First-principles data

| formula | space group | system | theory | remark | formation enthalpy [eV] |
|---|---|---|---|---|---|
| Au1 Mg2 Pt5 | #55 | neutral Au-on-Pt antisite (site 2 of 3), 32-atom supercell, elemental reference states | PET-OMat-S (machine-learned potential) | - | 0.1 |
| Cu4 Ga3 O8 Sc1 | #10 | neutral O vacancy (site 3 of 4), 32-atom supercell, elemental reference states | HSE06 | doubtful: it includes the strain energy of another functional's geometry | 5.1 |
| Cd4 S6 Se1 Zn3 | #160 | neutral S vacancy (site 6 of 6), 42-atom supercell, elemental reference states | PBEsol+D3 | doubtful: it includes the strain energy of another functional's geometry | 3.8 |
| Ca1 Ni4 Sb2 | #136 | neutral Ca vacancy, 28-atom supercell, elemental reference states | SOGGA11 | doubtful: it includes the strain energy of another functional's geometry | 1.9 |
| Bi4 Sb2 Se1 Te8 | #156 | neutral Te vacancy (site 2 of 8), 45-atom supercell, elemental reference states | LDA | doubtful: it includes the strain energy of another functional's geometry | 2.0 |
| Al2Te3 | I41md | neutral Te vacancy (3-fold site), 40-atom cell, Te-rich | HSE06 | - | 3.0 |
| C2 Cu1 N1 Zr4 | #166 | neutral C-on-N antisite, 32-atom supercell, elemental reference states | r2SCAN+SOC | doubtful: it includes the strain energy of another functional's geometry | 1.7 |
| C5 Si2 Ti2 W1 | #160 | neutral Si vacancy (site 1 of 2), 40-atom supercell, elemental reference states | r2SCAN | - | 6.2 |
| Ag1 As1 O1 S1 | #4 | neutral As-on-S antisite (site 1 of 2), 32-atom supercell, elemental reference states | HSE06 | doubtful: it includes the strain energy of another functional's geometry | 1.7 |
| Ga4 Ni3 Y2 Zn1 | #115 | neutral Ni vacancy (5-fold site), 30-atom supercell, elemental reference states | r2SCAN+rVV10 | doubtful: it includes the strain energy of another functional's geometry | 1.0 |
| HfTa2SnSe8 | P2/m | neutral Ta interstitial, 36-atom cell, from the pure elements | PET-MAD-S 1.6 (machine-learned potential) | doubtful: it includes the strain energy of another functional's geometry | -0.2 |
| CaPdGa2Ge | I4mm | neutral B interstitial, 25-atom cell, from the pure elements | HSE06 | doubtful: it includes the strain energy of another functional's geometry | 2.5 |
| Ge1 Pt1 Te1 | #29 | neutral Te-on-Ge antisite, 24-atom supercell, elemental reference states | r2SCAN+SOC | doubtful: it includes the strain energy of another functional's geometry | 1.3 |
| In4Al3As6Sb | Cm | neutral As vacancy (site 3 of 6), 42-atom cell, from the pure elements | SevenNet-l3i5+D3(BJ) (machine-learned potential) | - | 1.5 |
| Cr1 Fe3 Nb2 | #166 | neutral Fe vacancy, 24-atom supercell, elemental reference states | PET-OMat-S (machine-learned potential) | - | 2.0 |
| Ga4 Ir3 Pt1 | #123 | neutral Ga vacancy (14-fold site), 32-atom supercell, elemental reference states | r2SCAN | - | 1.7 |